formula; system; method; remark; result
clean TiN(100); "reaction [C6H6N]* + ZnEt2 → Et* + [C6H6N]ZnEt (ZnEt2 = diethylzinc) at a full inhibitor layer of aniline (bound by aniline → C6H6N* + ½ H2; 4.5 per nm²), 1.78 nm² surface unit cell"; r2SCAN+rVV10; "not checked against measurements; from a constrained structure, not a true saddle"; "TS energy relative to separated reactants 1.41 eV; activation energy Ea referenced to the adsorbed state 1.92 eV"
amorphous InGaZnO4 with 6.9 OH per nm²; reaction O-H* + HfCp(NMe2)3 → O-Hf(NMe2)3* + CpH (HfCp(NMe2)3 = (cyclopentadienyl)tris(dimethylamido)hafnium), 1.16 nm² cell, gas at 10 Pa; transition-state theory on HSE06-D3(BJ)//r2SCAN+rVV10; "r2SCAN+rVV10 missed its lab check on sticking probabilities; a higher saddle may lie on the way; crowded by its periodic images; one patch of a glass that a learned potential made; the slab has a lower form"; "log10 of the net rate per site in s⁻¹ at 150 °C, ignoring competing reactions 3.3; log10 of the net rate per site in s⁻¹ at 250 °C, ignoring competing reactions 4.1; log10 of the net rate per site in s⁻¹ at 350 °C, ignoring competing reactions 4.0; log10 of the net rate per site in s⁻¹ at 450 °C, ignoring competing reactions 4.0"